Calculated properties

1. YAlS3 in R-3c, no. 167, at 2.5 GPa: r²SCAN theoretical Eg^dir 1.815 eV